## Rh₂Co₂NiPtAl₆ (No. 44)
PBEsol results
ρ_calc: 8.091 g/cm3
average nearest-neighbor distance ⟨d_NN⟩: 2.496 Å
a-axis length: 4.143 Å
avg. distance from Ni to its 14 NNs: 2.703 Å
avg. distance from Pt to its 14 NNs: 2.735 Å

## Cu₄Zr₃Pd (No. 229)
PBEsol results
ρ_calc: 8.334 g/cm3
average nearest-neighbor distance ⟨d_NN⟩: 2.738 Å
a-axis length: 6.323 Å
avg. distance from Zr to its 8 NNs: 2.738 Å
avg. distance from Pd to its 8 NNs: 2.738 Å

## Bi₃Sb₃Se₂STe₆ (No. 8)
PBE+D3(BJ) results
ρ_calc: 7.128 g/cm3
average nearest-neighbor distance ⟨d_NN⟩: 2.992 Å
a-axis length: 7.322 Å
b: 12.69 Å
c-axis lattice parameter: 10.07 Å
lattice angle β of the conventional cell: 104.0 degrees

## SnSi₃C₄ (No. 8)
r2SCAN results
ρ_calc: 4.349 g/cm3
average nearest-neighbor distance ⟨d_NN⟩: 1.849 Å
a-axis length: 10.19 Å
b: 2.951 Å
c-axis lattice parameter: 6.421 Å
lattice angle β of the conventional cell: 96.73 degrees